Task: estimate the r2SCAN on HSE06 geometries result for interstitial Si adjacent to a substitutional Bi atom in Si (charge 0, spin 1/2, about Cs symmetry, nucleus: Bi with 5 Si at 2.53 to 3.06 Å, part of the defect and with the most spin) (remark: the isotropic part lacks core polarization).
Answer: ²⁰⁹Bi isotropic hyperfine coupling constant A_iso -1043 MHz and anisotropic ²⁰⁹Bi hyperfine constant b (A∥ = a + 2b) 440 MHz